Calculated properties

1. HfSn2SiO8 in No. 47: HSE calculated energy band gap 3.7 eV
2. Mo3Ru2 in No. 166: HISS calculated energy band gap 0.0 eV
3. CO2 phase I, uniaxial strain ε = +3% along [110]: DSH calculated energy band gap 12.3 eV
4. AgIn4 in No. 88: BEEF-vdW calculated energy band gap 0.0 eV
5. AlGaNAs in No. 25, Pmm2-ordered, unlike-pair fraction 44%: HSE calculated energy band gap 0.0 eV
6. Ti4FeAl5 in No. 123: r²SCAN calculated energy band gap 0.0 eV
7. ZrAgSn in No. 189: LDA+SOC calculated energy band gap 0.0 eV
8. Pt3S4 in No. 12: vdW-DF-cx calculated energy band gap 0.0 eV
9. AuCl3 in No. 14, pressurized to 4 GPa: GW (G₀W₀@r2SCAN) calculated energy band gap 2.7 eV
10. Mo3IrPtAl3 in No. 143, P3-ordered, unlike-pair fraction 58%: mBEEF calculated energy band gap 0.0 eV
11. Mo3Se2S2Te2 in No. 8, pressurized to 1.5 GPa: rVV10 calculated energy band gap 0.5 eV
12. WSCl4 in No. 2: rev-vdW-DF2 calculated energy band gap 1.7 eV